BaPbNCl [Pmm2], under 6 GPa pressure; TPSS; calculated energy gap: 0.0 eV
Ta2NbAl5 [I4/mmm]; TM; formation energy from the elements: -0.3 eV/atom